DFT results

Q: What does r2SCAN on HSE06 geometries give for interstitial Zr in monoclinic ZrO2 (space group P21/c) (charge +3, spin 1/2, about C1 symmetry, nucleus: Zr with 7 O at 2.03 to 2.38 Å and 1 Zr at 2.57 Å, part of the defect and with the most spin) (remark: hardly checked against measurements for such a metal; much of the isotropic part may be the PAW potential's error; the isotropic part is numerically unsure by about 3 MHz; the orbital term is left out, and may be large; the isotropic part lacks core polarization; in a test radical the isotropic part was over 25% off the all-electron value)?
A: The isotropic ⁹¹Zr HFCC is 21.7 MHz.

Q: What does r2SCAN with half a core hole give for an O atom (neighbours Ga at 1.93 Å (which has 4 O), Ga at 2.00 Å (6 O), In at 2.23 Å (5 O), In at 2.55 Å (5 O); 2.48 Å from the defect) at an O vacancy (charge 0; the missing O was bonded to 1 In, 1 Ga and 2 Zn; nearest metals Zn at 1.8 Å, Ga at 1.9 Å, In at 2.0 Å, Zn at 2.5 Å and Zn at 3.7 Å) in a-InGaZnO4 (cooling rate 270 K/ps) (broadening = 1 eV, energy calibrated to expt. ZnO peak) (remark: not checked against measurements; a learned potential made the glass)?
A: The maximum cross-section σ_max of the 1st of 3 O K-edge absorption peaks is 0.74 Mb, the σ_peak (O K-edge, 2nd of 3 peaks) is 0.93 Mb and the O K-edge absorption cross section at the 3rd of 3 peaks is 0.97 Mb.

Task: estimate the PBE0-D3(BJ) result for the gas-phase reaction BiH2(iBu) → BiH + isobutane (remark: not checked against measurements; the products need a change of spin).
Answer: ΔH^‡(298 K), single step 140.2 kJ mol⁻¹ and activation entropy ΔS‡ at T = 298 K and p = 1 bar for a single step 0 J/(mol K)

Task: estimate the r2SCAN + T-matrix and Boltzmann transport result for P on N's site in β-Si3N4 (space group P63/m) (6h N site, neutral, P relaxed off the site, 1e20 defects/cm³, averaged over directions) (remark: this method missed its lab check; may not be converged in the phonon mesh; this method makes the pure crystal's conductivity far too high; a defect's relative effect may be much too large).
Answer: κL reduction at room temperature 49 %

Q: What does ωB97M-V give for the gas-phase reaction Ir(acac)(chd) + H2 → IrH(chd) + Hacac (acac: acetylacetonato, chd: 1,3-cyclohexadiene) (remark: not checked against measurements; the saddle lies below the separated products; oxidative addition wasn't searched)?
A: The enthalpy of activation at 298 K (one step, relative to separated reactants) is 110.6 kJ mol⁻¹, the apparent Gibbs free energy barrier of the single step at 298 K and 1 bar, relative to infinitely separated reactants is 145 kJ mol⁻¹, the apparent Gibbs free energy barrier of the single step at 500 K and 1 bar, relative to infinitely separated reactants is 169 kJ mol⁻¹, the apparent Gibbs free energy barrier of the single step at 700 K and 1 bar, relative to infinitely separated reactants is 194 kJ mol⁻¹ and the single-step activation entropy from isolated reactants at T = 298 K, p = 1 bar is -114 J/(mol K).

Task: estimate the r2SCAN+rVV10 result for antipolar orthorhombic (Pbca) ZrO2 with Al on 6.25% of the cation sites and compensating vacancies on 1.56% of the O sites (clamped to the polar phase's (001) plane at 0% biaxial strain, in its own lowest orientation, one quasi-random Zr30Al2O63 cell).
Answer: effective coordination number of aluminum 4.8, average first-shell bond length of Al 1.905 Å, effective coordination number of zirconium 6.7, average first-shell bond length of Zr 2.143 Å, effective coordination number of oxygen 3.3 and average first-shell bond length of O 2.123 Å

Task: estimate the r2SCAN+rVV10 result for the reaction Ru(EtCp)2 → C14H17Ru* + H* (by C-H scission; Ru(EtCp)2 = bis(ethylcyclopentadienyl)ruthenium) at a full inhibitor layer of acetylacetone (enol) (bound by Hacac → C5H7O2* + ½ H2; 2.5 per nm²), less one molecule per cell, on Ru(0001) (clean surface) (1.57 nm² surface unit cell).
Answer: C–H distance of the forming or breaking bond in the activated complex 1.56 Å, H–Ru distance of the forming or breaking bond in the activated complex 1.69 Å and C–Ru distance of the forming or breaking bond in the activated complex 2.14 Å

Q: What does ωB97M-V/SMD//B3LYP-D4 give for low-k OSG Si-C scission by F⁻(aq) with NH4⁺(aq) (cluster model Si(OH)3-CH3) (with 3 extra water molecules treated explicitly, 1 mol L⁻¹ preassembled etchant, via an associative pathway) (remark: this method missed its lab check; the change with temperature is unreliable)?
A: The Gibbs free energy barrier at 80 °C (largest rise from the reactants or any preceding minimum) is 175.0 kJ mol⁻¹ and the lg(k/s⁻¹) per bond from Eyring theory at 80 °C and c(preassociated etchant) = 1 mol/L is -13.0.

Q: What does rev-vdW-DF2//r2SCAN+rVV10 give for the reaction SiH3Cl(g) → SiH3* + Cl* (dissociative adsorption) at the two atoms of one dimer (bare Ge and bare Ge) on otherwise H-passivated Si(001)-2×1 surface (surface cell area 2.36 nm²) (remark: r2SCAN+rVV10 missed its lab check on barriers)?
A: The Ea from the adsorbed state is 0.44 eV, the ΔE‡ measured from the infinitely separated reactants is 0.04 eV, the reverse barrier height Eb,rev is 1.51 eV and the overall energy barrier (largest rise from any state to a later one) is 0.44 eV.

Task: estimate the ωB97M-V/SMD//B3LYP-D4 result for the silicon nitride wet-etch step in which two HF molecules cleave the Si-N bond of the model cluster Si(NHSiH3)3-NH2 in water (with 3 extra water molecules treated explicitly, 1 mol L⁻¹ preassembled etchant, via an associative pathway) (remark: this method missed its lab check).
Answer: complexation free energy at 25 °C (reactant complex minus separated reactants) -11.7 kJ mol⁻¹, relative Gibbs energy of TS1 (Si-F formation, 25 °C, separated reactants taken as zero) 14.1 kJ mol⁻¹, Gibbs free energy change for forming the intermediate adduct from the separated reactants at 25 °C -36.5 kJ mol⁻¹, free energy of the second transition state (Si–N bond breaking) relative to the isolated reactants at 25 °C -20.6 kJ mol⁻¹ and G_rel of the product complex (25 °C, reference: infinitely separated reactants) -94.4 kJ mol⁻¹

Task: estimate the PBEsol result for Cl occupying an interfacial Si site in the coincidence-matched Si-terminated CoSi2(111)/Ru(0001) heterostructure (1 solute per 0.86 nm², 7:13 surface unit cell match, twist angle 5.2°, Ru strain 2% and 2%) (remark: the same calculation in r2SCAN missed its lab check; an idealized interface, with no sites tried inside the Ru; the conductor would break within itself first).
Answer: change in ideal work of separation per segregant atom, Rice-Wang thermodynamic model, segregant on the CoSi2 fracture surface (negative if embrittling) -2.79 eV

Q: What does RPBE//r2SCAN+rVV10 give for the reaction Ga(NMe2)2* + F* + HNMe2(g) → Ga(NMe2)3* + HF(g) at a top Ga atom (originally bonded to 5 F) on fivefold site on the (01-12) surface of GaF3 (surface unit cell of 2.01 nm²) (remark: not checked against measurements; a state may be metastable)?
A: The reaction energy of the ligand uptake step is 1.13 eV.

Q: What does PBEsol give for the band of the bend of GeH bonded to Ge and two Si (2 modes per cell) at the reacting site after the step SiH2Cl2(g) → SiHCl2* + H* (at the two atoms of one dimer (bare Ge and bare Ge)) on bare Si(001)-2×1 (2.4 nm² supercell) (remark: not checked against measurements; the product may have lower forms)?
A: The out-of-plane IR intensity per cell is 0.0 km/mol.

Task: estimate the detailed balance with unit sticking on r2SCAN+rVV10//rev-vdW-DF2 result for Al(CH3)F2 adsorbed on the W(110) surface (remark: the same calculation in rev-vdW-DF2 missed its lab check on binding energies; some starts fell apart, so it may be short-lived).
Answer: log10 k_des(200 °C) in s⁻¹ -5.9, log10 k_des(300 °C) in s⁻¹ -1.9 and log10 k_des(400 °C) in s⁻¹ 0.9

Q: What does r²SCAN give for F on O's site in amorphous In-Ga oxide (In:Ga = 3:1) (at an O site originally bonded to In at 2.13 Å, In at 2.21 Å, In at 2.31 Å, In at 2.64 Å, Fermi level at the conduction band minimum, against ½F2 and ½O2) (remark: a learned potential made the glass; not checked against measurements; one site in one model)?
A: The ΔEf (charge +1) is -2.00 eV.

Task: estimate the a collision-limit estimate on CCSD(T)//PBE0-D3(BJ) result for the gas-phase reaction GeMe3Br → GeMe3 + Br (remark: not checked against measurements).
Answer: log10 of the upper limit to the high-pressure-limit rate constant (s⁻¹) at 200 °C -24.8, log10 of the upper limit to the high-pressure-limit rate constant (s⁻¹) at 300 °C -17.6 and log10 of the upper limit to the high-pressure-limit rate constant (s⁻¹) at 400 °C -12.5